Computed values

PBEsol gives substitutional gallium on the indium site (GaIn) in In1 Sb2 Sn1 [R-3m] (1 in 7) a density of states within about 0.4 eV of the Fermi energy of 0.507 states/eV per atom.

rVV10 gives a neutral antimony-site vacancy (VSb) in N2 Sb1 U2 [I4/mmm] (25-atom cell) a density of states within about 0.4 eV of the Fermi energy of 1.428 states/eV per atom, a spin polarization near EF of 84.65 %, a total magnetization of the cell of 17.8 Bohr magnetons and a largest local magnetic moment (spin contribution) of 1.337 Bohr magnetons.

PBEsol predicts that a neutral aluminum-site vacancy (VAl) (14-fold site) in Al6 Co1 Ni2 Ru3 [I4/mmm] (24-atom cell) has a density of states within about 0.4 eV of the Fermi energy of 0.507 states/eV per atom.

PBEsol predicts that Ni4 Pt1 Sc1 [Cmmm] has a density of states within about 0.4 eV of the Fermi energy of 1.102 states/eV per atom.

vdW-DF-cx gives a neutral copper-site vacancy (VCu) in Cu1 Mo1 Ti6 [I4/mmm] (32-atom cell) a density of states within about 0.4 eV of the Fermi energy of 1.291 states/eV per atom.

HISS+SOC gives H substituting for O (4-fold site) in PbO2 [Pnma] (1 in 16) a density of states within about 0.4 eV of the Fermi energy of 0.058 states/eV per atom.

TASK predicts that Al8 Cu1 Ir2 Pt1 [P422] has a density of states within about 0.4 eV of the Fermi energy of 0.348 states/eV per atom.

PBEsol gives substitutional niobium on the tantalum site (NbTa) in Ta4 Zr1 [I4/m] (1 in 20) a density of states within about 0.4 eV of the Fermi energy of 1.346 states/eV per atom.